First-principles data

Compound, Space group, System, Functional, Nearest-neighbor Si-P distance (charge state +1) [Å], Magnitude of the Si displacement from its lattice site for defect charge +1 [Å], Nearest-neighbor Si-P distance (charge state 0) [Å], Magnitude of the Si displacement from its lattice site for defect charge 0 [Å]
InAlP₂, P4̄m2, Si_{In}, HSE, 2.30, 0.03, 2.30, 0.01